r2SCAN run on sodium cadmium fluoride (Na5Cd3F12) (P-62m) finished: net magnetic moment μ = 0.05 μ_B/atom
r2SCAN run on sodium cadmium vanadium oxide (NaCdVO4) (Cmcm) finished: a-axis hole effective mass = 1.6 m_e, mh* (∥ c) = 2.0 m_e, hole effective mass along b = 2.0 m_e
r2SCAN run on intermetallic Nb6VSn (Pm-3) finished: incompressibility = 171 GPa
r2SCAN run on calcium bismuth gallium oxide (CaBiGaO5) (C2/c) finished: ⟨V_Bader⟩(Ca) = 12.7 Å³, ⟨V_Bader⟩(Bi) = 12.3 Å³, ⟨V_Bader⟩(Ga) = 9.0 Å³, ⟨V_Bader⟩(O) = 15.1 Å³
r2SCAN run on intermetallic Sc2IrIn (P4/mmm) finished: imaginary dielectric function ε2 (interband only) at 0.5 eV = 19, imaginary dielectric function ε2 (interband only) at 0.75 eV = 20, imaginary dielectric function ε2 (interband only) at 1 eV = 25, imaginary dielectric function ε2 (interband only) at 1.25 eV = 27, imaginary dielectric function ε2 (interband only) at 1.5 eV = 28, imaginary dielectric function ε2 (interband only) at 2 eV = 19
r2SCAN run on intermetallic LaMgAl (P63mc) finished: orbital-resolved DOS at EF for La 5d (eV⁻¹ per La atom) = 0.28, orbital-resolved DOS at EF for La 4f (eV⁻¹ per La atom) = 0.018, orbital-resolved DOS at EF for Al 3p (eV⁻¹ per Al atom) = 0.21
r2SCAN+U run on aluminum chromium oxide (Al2CrO5) (C2/c) finished: ⟨V_Bader⟩(Al) = 3.2 Å³, ⟨V_Bader⟩(Cr) = 6.8 Å³, ⟨V_Bader⟩(O) = 11.9 Å³
r2SCAN run on intermetallic Ba3RhSn3 (C2/m) finished: Sn 5p electron count per atom (filled states) = 3.4, Sn 5p-band center vs. EF (occupied states) = -1.79 eV
r2SCAN run on titanium antimonide (Ti3Sb) (Cmcm) finished: net magnetic moment μ = 0.00 μ_B/atom
r2SCAN+rVV10 run on K3BrF2 (Immm) finished: a-axis hole effective mass = 0.68 m_e, hole effective mass along b = 7.9 m_e
r2SCAN shifted to the HSE06 gap run on K2UB2O7 (C2/c) finished: direct optical absorption onset E_onset at 1 μm⁻¹ = 4.62 eV, calculated offset of the absorption onset above the band gap = 0.37 eV, direct optical absorption onset E_onset at 10 μm⁻¹ = 5.09 eV, optical absorption coefficient for vertical transitions at a wavelength of 589 nm = 0.00 per μm, maximum theoretical PV efficiency for a 0.5-micrometer-thick absorber (direct absorption only) = 0.0 %
r2SCAN run on LiSi2N3 (Cmc21) finished: average QTAIM charge of Li = 0.89 e, average QTAIM charge of Si = 3.19 e, average QTAIM charge of N = -2.42 e
r2SCAN run on intermetallic Ti12Ga3Sn (Pmmm), 119Sn Mössbauer parameters finished: δ(Sn) relative to CaSnO3 or SnO2 = 1.53 mm/s, ΔEQ(Sn) = -0.17 mm/s, EFG Vzz (Sn) = 2.10 ×10²¹ V/m², asymmetry parameter η of the Sn EFG tensor = 0.10
r2SCAN run on intermetallic PdPtCuAl (Pmmm) finished: imaginary dielectric function ε2 (interband only) at 0.5 eV = 21, imaginary dielectric function ε2 (interband only) at 0.75 eV = 37, imaginary dielectric function ε2 (interband only) at 1 eV = 55, imaginary dielectric function ε2 (interband only) at 1.25 eV = 42, imaginary dielectric function ε2 (interband only) at 1.5 eV = 31, imaginary dielectric function ε2 (interband only) at 2 eV = 22
r2SCAN run on FeRu4Al3 (P4/mmm) finished: net magnetic moment μ = 0.00 μ_B/atom
r2SCAN run on BaCa2Mg9 (R-3m) finished: imaginary dielectric function ε2 (interband only) at 3 eV = 5.6, imaginary dielectric function ε2 (interband only) at 5 eV = 1.9
r2SCAN run on intermetallic Sr2PtAl (Amm2) finished: volume per atom = 30.0 Å^3/atom
r2SCAN run on intermetallic Mg3TiCo2 (Fd-3m) finished: volume per atom = 16.2 Å^3/atom
r2SCAN run on FrTa(PO4)2 (C2/m) finished: shortest P–O distance = 1.48 angstrom, shortest Ta–O distance = 1.94 angstrom, shortest Fr–O distance = 3.23 angstrom
r2SCAN run on intermetallic Ta6CrAl (Pm-3) finished: Ta 5d electron count per atom (filled states) = 4.1, Ta 5d-band center vs. EF (occupied states) = -1.98 eV, Cr 3d electron count per atom (filled states) = 5.0, Cr 3d-band center vs. EF (occupied states) = -1.77 eV, Al 3p electron count per atom (filled states) = 2.4, Al 3p-band center vs. EF (occupied states) = -2.98 eV
r2SCAN run on intermetallic Sc5Pb3 (P63/mcm) finished: orbital-resolved DOS at EF for Sc 3d (eV⁻¹ per Sc atom) = 0.81, orbital-resolved DOS at EF for Pb 6s (eV⁻¹ per Pb atom) = 0.004, orbital-resolved DOS at EF for Pb 6p (eV⁻¹ per Pb atom) = 0.056
r2SCAN+rVV10 run on C8H5CuN2O2 (P21/c) finished: calculated minimum direct band gap = 0.75 eV
r2SCAN run on intermetallic Mg2Al (Cmcm) finished: N(EF) = 0.41 per eV per atom
r2SCAN run on Sr4MgFe2O6S2 (P-4m2) finished: energy above the convex hull = 84 meV atom⁻¹, cohesive energy (E_coh) = 5.15 eV atom⁻¹, volumetric mass density = 4.43 g/cm3
r2SCAN run on Th2Ag (I4/mcm) finished: Fermi-level density of states g(EF) in the presence of SOC = 1.20 per eV per atom
r2SCAN shifted to the HSE06 gap run on sodium barium silver hydride (NaBa2AgH6) (Fm-3m) finished: optical absorption coefficient for vertical transitions at a wavelength of 589 nm = 3.4 per μm, maximum theoretical PV efficiency for a 0.5-micrometer-thick absorber (direct absorption only) = 22.3 %
r2SCAN run on zirconium titanium indium boride (ZrTi2InB) (P4/mmm) finished: resistivity × MFP, worst axis = 79.0 ×10⁻¹⁶ Ω m²
r2SCAN run on Sc5Fe2Cu (I4/mcm) finished: net magnetic moment μ = 0.18 μ_B/atom
r2SCAN run on intermetallic Ba3Au3Ga2 (Cmcm) finished: lightness (L*) = 76, CIE a* = 1, CIE b* = 6, CIELAB chroma C* = 6
r2SCAN+U+rVV10 shifted to the HSE06 gap run on thallium manganese iron chloride (TlMnFeCl6) (P312) finished: ordinary refractive index at 589 nm = 2.24, refractive index nc at 589 nm = 2.20
r2SCAN run on CrB-type PrNi finished: ⟨V_Bader⟩(Pr) = 23.0 Å³, ⟨V_Bader⟩(Ni) = 21.5 Å³
r2SCAN with spin–orbit coupling run on Sr(ClO3)2 (Fdd2) finished: bandgap (r2SCAN, SOC included) = 5.83 eV